ilmenite-type MgSnO3 / HSE06@PBE / theoretical energy band gap 4.48 eV; vs lab value: MgSnO3 (phase not stated): optical gap = 3.38 eV (film, direct allowed, spray-deposited from 1:1 Mg:Sn solution, annealed at 500 C, Tauc plot)
CoNbO4(100) surface (space group C2/m), 11.5 Å film / BLYP (remark: doubtful: the gap is so narrow that the bands may be crossed or inverted) / theoretical energy band gap 0.05 eV
delafossite LaCuO2(10-10) surface, 6.7 Å film / PBE / theoretical energy band gap 0.20 eV
LiF (space group Fm-3m) / PBE / theoretical energy band gap 9.99 eV; vs lab value: band gap = 13.6 eV (NaCl structure)
tetragonal WO3 (space group P4/ncc), (100) surface, 10.5 Å film / vdW-DF-cx / theoretical energy band gap 1.43 eV; vs lab value: bulk WO3 (P21/c): band gap = 2.7 eV (indirect)
LaSi2NbO8 (space group I-4m2) / HSEsol / theoretical energy band gap 3.88 eV
Ti2N2O (space group Cc), (010) surface, 7.7 Å film / r2SCAN / theoretical energy band gap 1.97 eV
Bi2SnGeO7 (space group Imma) / rSCAN / theoretical energy band gap 2.97 eV
NaInS2 (space group R-3m) / HSE06@PBE / theoretical energy band gap 2.78 eV; vs lab value: band gap = 2.3 eV
cuprite (Cu2O) / HSE06 / theoretical energy band gap 2.05 eV; vs lab value: band gap = 2.2 eV (direct)
CoNiSi2(100) surface (space group P2_1), 8.9 Å film / PBE / theoretical energy band gap 0.00 eV
Li2CPN (space group Fmm2) / LDA / theoretical energy band gap 1.89 eV